Calculated properties

DFT (r2SCAN) run on Tb2Pd5Ge2 (P4/mmm) finished: mass density = 10.36 g cm⁻³, E_compound − E_competing phases = 7 meV atom⁻¹, total density of states (TDOS) at EF = 0.31 per eV per atom
r²SCAN+rVV10 run on BiYO3 (R3c, rhombohedral) finished: mass density = 7.41 g cm⁻³, E_compound − E_competing phases = 62 meV atom⁻¹, cohesion energy = 5.68 eV atom⁻¹
DFT (r2SCAN) run on Ti15MnBi16O56 (P-1, triclinic) finished: mass density = 7.43 g cm⁻³, E_compound − E_competing phases = 38 meV atom⁻¹, cohesion energy = 5.41 eV atom⁻¹
DFT (r2SCAN) run on Nb3YO9 (C2/c, monoclinic) finished: mass density = 3.17 g cm⁻³, E_compound − E_competing phases = 167 meV atom⁻¹, cohesion energy = 6.75 eV atom⁻¹
DFT (r2SCAN) run on Ir2FeTh (P4/mmm, tetragonal) finished: mass density = 15.75 g cm⁻³, E_compound − E_competing phases = 273 meV atom⁻¹, cohesion energy = 6.61 eV atom⁻¹, total density of states (TDOS) at EF = 0.50 per eV per atom
DFT (r2SCAN) run on MgBa3O (Pm-3m, cubic) finished: mass density = 4.28 g cm⁻³, cohesion energy = 3.26 eV atom⁻¹, total density of states (TDOS) at EF = 0.44 per eV per atom
DFT-PBEsol run on Al2MgGeN4 (I-42m, tetragonal) finished: mass density = 3.87 g cm⁻³, E_compound − E_competing phases = 35 meV atom⁻¹
DFT (r2SCAN) run on Pd6S (P4/mmm, tetragonal) finished: mass density = 10.47 g cm⁻³, E_compound − E_competing phases = 49 meV atom⁻¹, cohesion energy = 4.04 eV atom⁻¹, total density of states (TDOS) at EF = 0.65 per eV per atom
r²SCAN+D4 run on ZrPt3C32S16F48 (P-1, triclinic) finished: mass density = 2.85 g cm⁻³, E_compound − E_competing phases = 244 meV atom⁻¹
r²SCAN+rVV10 run on MgGeAs2 (I-42d, tetragonal) finished: mass density = 4.20 g cm⁻³, E_compound − E_competing phases = 12 meV atom⁻¹, cohesion energy = 3.35 eV atom⁻¹
DFT (r2SCAN) run on Zr3Hf6N (P6_3/mcm, hexagonal) finished: mass density = 10.86 g cm⁻³, E_compound − E_competing phases = 25 meV atom⁻¹, cohesion energy = 6.42 eV atom⁻¹, total density of states (TDOS) at EF = 0.63 per eV per atom
r²SCAN+rVV10 run on tetragonal InAgS2 finished: mass density = 4.91 g cm⁻³, E_compound − E_competing phases = -10 meV atom⁻¹, cohesion energy = 3.55 eV atom⁻¹ [experiment: density = 5 g/cm³ (chalcopyrite, X-ray)]
r²SCAN+rVV10 run on In15PtSe16S8 (Cm, monoclinic) finished: mass density = 4.41 g cm⁻³, E_compound − E_competing phases = 135 meV atom⁻¹, cohesion energy = 3.40 eV atom⁻¹
r²SCAN+rVV10 run on MoLuO4 (P2/c, monoclinic), spin-restricted finished: mass density = 8.05 g cm⁻³, cohesion energy = 6.56 eV atom⁻¹, total density of states (TDOS) at EF = 0.462 per eV per atom
DFT (r2SCAN) run on NiYSi3 (Cmmm, orthorhombic) finished: mass density = 4.74 g cm⁻³, E_compound − E_competing phases = -12 meV atom⁻¹, cohesion energy = 5.26 eV atom⁻¹, total density of states (TDOS) at EF = 0.25 per eV per atom
DFT (r2SCAN) run on LiCN (Pnma, orthorhombic) finished: mass density = 1.04 g cm⁻³, E_compound − E_competing phases = 308 meV atom⁻¹, cohesion energy = 4.99 eV atom⁻¹ [experiment: density = 1.0755 g/cm³ (orthorhombic)]
DFT (r2SCAN) run on NbAl15C8 (P3m1) finished: mass density = 3.11 g cm⁻³, E_compound − E_competing phases = 254 meV atom⁻¹, cohesion energy = 5.06 eV atom⁻¹, total density of states (TDOS) at EF = 0.16 per eV per atom
r²SCAN+D4 run on rhombohedral Bi2Te3 (R-3m, rhombohedral) finished: mass density = 7.50 g cm⁻³, E_compound − E_competing phases = -64 meV atom⁻¹ [experiment: density = 7.73 g/cm³ (tetradymite)]
DFT (r2SCAN) run on IrZr15Si16 (C2, monoclinic) finished: mass density = 5.99 g cm⁻³, E_compound − E_competing phases = 81 meV atom⁻¹, cohesion energy = 6.11 eV atom⁻¹, total density of states (TDOS) at EF = 0.36 per eV per atom
DFT (r2SCAN) run on In2Ir2Mg3 (P6_3/mmc, hexagonal) finished: mass density = 8.74 g cm⁻³, E_compound − E_competing phases = 3 meV atom⁻¹, cohesion energy = 3.84 eV atom⁻¹, total density of states (TDOS) at EF = 0.31 per eV per atom
DFT (r2SCAN) run on Al3Ca3SbSi2O14 (P321, trigonal) finished: mass density = 3.66 g cm⁻³, E_compound − E_competing phases = 3 meV atom⁻¹, cohesion energy = 6.05 eV atom⁻¹
DFT (r2SCAN) run on β-NaFeO2-type MgSiN2 finished: mass density = 3.16 g cm⁻³, E_compound − E_competing phases = -216 meV atom⁻¹, cohesion energy = 5.36 eV atom⁻¹ [experiment: density = 3.12 g/cm³ (X-ray density, X-ray powder diffraction)]
DFT (r2SCAN) run on Ti5N4 (R-3m, rhombohedral) finished: mass density = 5.21 g cm⁻³, E_compound − E_competing phases = 67 meV atom⁻¹, cohesion energy = 6.48 eV atom⁻¹, total density of states (TDOS) at EF = 0.58 per eV per atom
DFT (r2SCAN) run on Cu2MgSnS4 (I-42m) finished: mass density = 4.01 g cm⁻³, E_compound − E_competing phases = 19 meV atom⁻¹, cohesion energy = 3.80 eV atom⁻¹
optB86b-vdW run on Al2CuLiTe4 (I-4, tetragonal) finished: mass density = 4.62 g cm⁻³, E_compound − E_competing phases = 8 meV atom⁻¹
B3LYP run on Al9Ag16B7S32 (I-4, tetragonal), spin-restricted finished: mass density = 4.01 g cm⁻³
DFT (r2SCAN) run on pyrite-type ZnSe2 (Pa-3, cubic) finished: mass density = 5.91 g cm⁻³, E_compound − E_competing phases = 135 meV atom⁻¹, cohesion energy = 2.61 eV atom⁻¹
DFT (r2SCAN) run on CuRu4Ta3 (Im-3m, cubic) finished: mass density = 14.06 g cm⁻³, E_compound − E_competing phases = 16 meV atom⁻¹, cohesion energy = 6.96 eV atom⁻¹, total density of states (TDOS) at EF = 0.39 per eV per atom
DFT (r2SCAN) run on CsO2 (C2/m, monoclinic) finished: mass density = 3.88 g cm⁻³, E_compound − E_competing phases = -81 meV atom⁻¹, cohesion energy = 3.08 eV atom⁻¹ [experiment: CsO2 (tetragonal, I4/mmm): density = 3.77 g/cm³ (298 K)]
r²SCAN+rVV10 run on TcRu11O48 (P1, triclinic) finished: mass density = 3.81 g cm⁻³, E_compound − E_competing phases = 108 meV atom⁻¹, cohesion energy = 4.32 eV atom⁻¹
r²SCAN+rVV10 run on AuNa3Cs (R-3m, rhombohedral) finished: mass density = 3.25 g cm⁻³, E_compound − E_competing phases = 56 meV atom⁻¹, cohesion energy = 1.68 eV atom⁻¹, total density of states (TDOS) at EF = 0.51 per eV per atom
DFT (r2SCAN) run on PdGe64 (R-3m) finished: mass density = 5.34 g cm⁻³, E_compound − E_competing phases = 30 meV atom⁻¹, cohesion energy = 3.87 eV atom⁻¹